DFT results

[MACE-MPA-0 (machine-learned potential)] Co2Ag5Al (P4mm): arithmetic mean of the Voigt and Reuss shear moduli = 40.08 GPa, E_Hill = 106.3 GPa, highest Γ-point phonon frequency of the simulation cell = 262.4 cm-1, VRH Poisson's ratio = 0.326, longitudinal wave velocity of the polycrystalline aggregate = 4.134 km/s, speed of sound (shear waves, polycrystal) = 2.100 km/s
[HISS] cubic CaSiO3 perovskite (Pm-3m): arithmetic mean of the Voigt and Reuss shear moduli = 179.8 GPa, E_Hill = 438.3 GPa, second-order elastic constant C11 = 416.6 GPa, second-order elastic constant C12 = 181.3 GPa, second-order elastic constant C44 = 239.0 GPa, VRH Poisson's ratio = 0.219
[PET-OMat-S (machine-learned potential)] Rb2AgRhCl6 (Fm-3m): arithmetic mean of the Voigt and Reuss shear moduli = 10.74 GPa, E_Hill = 28.87 GPa, second-order elastic constant C11 = 45.29 GPa, second-order elastic constant C12 = 23.56 GPa, second-order elastic constant C44 = 10.66 GPa, VRH Poisson's ratio = 0.344
[EAM (force field)] CoPd8 (I4/mmm): arithmetic mean of the Voigt and Reuss shear moduli = 55.83 GPa, E_Hill = 153.3 GPa, second-order elastic constant C11 = 291.3 GPa, second-order elastic constant C12 = 132.3 GPa, second-order elastic constant C13 = 179.5 GPa, second-order elastic constant C33 = 243.9 GPa
[PET-OMat-S (machine-learned potential)] TaNi2P2 (P-3m1): arithmetic mean of the Voigt and Reuss shear moduli = 60.67 GPa, E_Hill = 164.0 GPa, second-order elastic constant C11 = 277.4 GPa, second-order elastic constant C12 = 136.7 GPa, second-order elastic constant C13 = 136.1 GPa, second-order elastic constant C33 = 286.8 GPa
[r2SCAN] LaIn2BiSe4 (P2/m): arithmetic mean of the Voigt and Reuss shear moduli = 18.62 GPa, E_Hill = 47.82 GPa, VRH Poisson's ratio = 0.284, longitudinal wave velocity of the polycrystalline aggregate = 3.192 km/s, speed of sound (shear waves, polycrystal) = 1.752 km/s, θD from the mean sound velocity = 186.0 K
[MACE-MPA-0 (machine-learned potential)] Fe10Si (C2/m): arithmetic mean of the Voigt and Reuss shear moduli = 91.41 GPa, E_Hill = 237.5 GPa, VRH Poisson's ratio = 0.299, longitudinal wave velocity of the polycrystalline aggregate = 6.485 km/s, speed of sound (shear waves, polycrystal) = 3.473 km/s, θD from the mean sound velocity = 508.9 K
[PBEsol] Ag2HgGeTe4 (I-42m): arithmetic mean of the Voigt and Reuss shear moduli = 13.77 GPa, E_Hill = 37.65 GPa, second-order elastic constant C11 = 59.17 GPa, second-order elastic constant C12 = 40.78 GPa, second-order elastic constant C13 = 42.10 GPa, second-order elastic constant C33 = 56.24 GPa